Pr6Fe13Tl (I4/mcm, #140) was studied in DFT-r2SCAN, where its electrons per atom (filled shells, Pr 5d) equals 2.3, its band centre from the Fermi level (filled shells, Pr 5d) equals -1.40 eV, its electrons per atom (filled shells, Fe 3d) equals 6.7, its band centre from the Fermi level (filled shells, Fe 3d) equals -2.50 eV, its electrons per atom (filled shells, Tl 6s) equals 1.4 and its band centre from the Fermi level (filled shells, Tl 6s) equals -6.72 eV.